First-principles data

- surface reaction CH₃OH* → CH₃O* + H* over Ru(0001) at a Me-amd coverage of 3.1 per nm², 1.59 nm² cell, Me-amd: N,N'-dimethylacetamidinate: RPBE//rev-vdW-DF2 (remark: not checked against measurements) reaction energy with each species adsorbed separately 0.79 eV
- amorphous Si₃N₄ terminated with 4.3 F atoms and 4.3 NH groups per nm², etch step F2(g) → F (on a further H) + F (on a further N), with the surface's N-H parted, which frees HF (the first reaction of F2 near the Si-N back bond of (*N)3SiF), near the site: one N that starts bonded to Si at 1.74, Si at 1.77 and Si at 1.79 Å, 1.16 nm² cell: HSE06-D3(BJ)//r2SCAN+rVV10 (remark: not checked against measurements; its edge-sharing tetrahedra may be unusually reactive; one patch of a glass that a learned potential made; one site of one small amorphous model; the surface is metastable, as it has a lower form) ΔE_rxn from isolated reactants to product -1.95 eV
- N₂H₄* dissociation to 2 NH₂* on Rh(211) pre-covered with 5.6 Cl atoms/nm², surface cell area 1.07 nm²: optB88-vdW//rev-vdW-DF2 (remark: not checked against measurements) reaction energy with each species adsorbed separately -0.79 eV
- GeSe glass, reaction Ge-Ge + HF → Ge-F + H-Ge of one molecule with one Ge-Ge bond, for a typical Ge–Ge bond of 2.55 Å, with 2 Se and 2 Ge neighbors on the attacked atom and 3 Se and 1 Ge on the leaving atom, whose other bonds make angles of 105°, 115° and 132° with this bond: r2SCAN+rVV10 (remark: this method missed its lab check on reaction energies; a learned potential made the glass) ΔE_rxn (vs. free molecule + empty glass, negative = favourable) 0.06 eV